When perovskite-phase BaTiO3 ((110) film at -2% biaxial strain, space group Amm2, pseudocubic axes a ≤ b) is calculated with DFT-LDA (remark: not checked against measurements; the cell is polar, so this may be a frozen ferroelectric's response), the ionic polarization calculated from formal charges is 15.6 μC/cm².
When 1/6[11-2](111) slip in aluminum nitride (F-43m) (in the glide set) is calculated with PBEsol on r²SCAN geometries (remark: not checked against measurements), the unstable stacking-fault energy, relaxed only along the normal is 2172 mJ/m² and the generalized stacking fault energy (GSFE) at the end of the slip path, relaxed only normal to the fault plane is -153 mJ/m².